First-principles data

At the transition-state theory on rev-vdW-DF2//r2SCAN+rVV10 level, the etch step (*O)3SiF + CF4(g) → (*O)2SiF2 + *OCF3 (CF4 breaking the Si-O back bond) on amorphous SiO$_{2}$ with a surface F coverage of 4.1 nm⁻² (fourfold-coordinated Si, initially 1.56 Å from F and 1.61/1.62/1.64 Å from its O neighbors, 1.64 Å bond dissociates, 1.45 nm² simulation cell) (remark: r2SCAN+rVV10 missed its lab check on barriers; one patch of a glass that a learned potential made; one site of one small amorphous model; the surface is metastable, as it has a lower form) shows a log10 of the rate of crossing the barrier in s⁻¹ (from the gas at 1 Torr, per free site, 25 °C) of -47.8, a log10 of the rate of crossing the barrier in s⁻¹ (from the gas at 1 Torr, per free site, 250 °C) of -26.4, a log10 of the rate of crossing the barrier in s⁻¹ (from the gas at 1 Torr, per free site, 600 °C) of -14.8, a log10 of the rate constant of crossing the barrier in s⁻¹ (from the adsorbed state, 25 °C) of -41.3, a log10 of the rate constant of crossing the barrier in s⁻¹ (from the adsorbed state, 250 °C) of -18.5 and a log10 of the rate constant of crossing the barrier in s⁻¹ (from the adsorbed state, 600 °C) of -6.4.